compound  symmetry  case  functional  remark  result
FeCo  -  (11-20)-oriented film, about 9 Å thick, with manganese in place of the outermost iron  r2SCAN+rVV10  doubtful: the cells may differ in a second way, such as a distortion that only some of them made, so their differences needn't come from the stated change  DOS near EF (about ±0.2 eV) 0.557 states/eV per atom; spin polarization around the Fermi energy -46.52 %; largest local spin magnetic moment μ_spin 3.996 Bohr magnetons
ScBSe3(100) surface  I-4m2  5.4 Å slab  DFT-PBEsol  -  DOS near EF (about ±0.2 eV) 0.500 states/eV per atom
Au5CuSn6  P-3m1  (10-10) surface, 7.6 Å film  DFT-PBE  doubtful  DOS near EF (about ±0.2 eV) 0.596 states/eV per atom
MnP-type PtGe(100) surface  -  5.8 Å slab  DFT-PBE  -  DOS near EF (about ±0.2 eV) 0.573 states/eV per atom
CuCoTi2Sb2(11-20) surface  R3m  4.2 Å slab  DFT-PBEsol  -  DOS near EF (about ±0.2 eV) 1.546 states/eV per atom
Ag3Cd  P63/mmc  -  RPBE  doubtful  DOS near EF (about ±0.2 eV) 0.240 states/eV per atom
ZrN  -  (10-10)-oriented film, about 8 Å thick, with arsenic in place of the outermost nitrogen  DFT-r2SCAN  -  DOS near EF (about ±0.2 eV) 0.398 states/eV per atom
WIrO4  Cmmm  (010) surface, 13.4 Å film  DFT-r2SCAN  -  DOS near EF (about ±0.2 eV) 0.284 states/eV per atom
ordered Zr0.5Ti0.5C(11-20) surface  R-3m  6.4 Å slab  DFT-PBEsol  doubtful  DOS near EF (about ±0.2 eV) 0.211 states/eV per atom
AgTi(100) surface  P4/nmm  5.7 Å slab  DFT-r2SCAN  -  DOS near EF (about ±0.2 eV) 0.943 states/eV per atom
MoWTa(010) surface  Fmm2  6.8 Å slab  DFT-PBE  -  DOS near EF (about ±0.2 eV) 0.936 states/eV per atom
AlCu(110) surface  P4/mmm  6.2 Å slab  RPBE+D3  -  DOS near EF (about ±0.2 eV) 0.418 states/eV per atom